Q: What does r2SCAN+SOC give for Ba4AsSe2 (#63) (remark: doubtful: it includes the strain energy of another functional's geometry)?
A: The formation energy per atom is -1.76 eV/atom.